ωB97M-V/SMD//B3LYP-D4 with no outer waters gives [WO(C₆H₄O₂)₂(OH)]⁻ in aqueous solution (distorted octahedral, singlet, ligand bound by 4 phenolic O; ligand, in any protonation state: catecholate) a lowest Wiberg bond order from W to the ligand's phenolic O of 0.47, a highest Wiberg bond order from W to the ligand's phenolic O of 0.74, a Wiberg bond index for W–O(oxido) of 1.71 and a bond order between tungsten and coordinated OH⁻ from Wiberg analysis of 0.84.